CaMgH2N2 (space group Pnnm) / r2SCAN (remark: doubtful: the cell and its end members may not have kept one structure) / enthalpy of mixing ΔH_mix from the Ama2 end members MgHN and CaHN: 92.63 meV atom⁻¹
CaMg3H4N4 (space group P2) / PBEsol (remark: doubtful: the cell and its end members may not have kept one structure) / enthalpy of mixing ΔH_mix from the Ama2 end members MgHN and CaHN: 50.67 meV atom⁻¹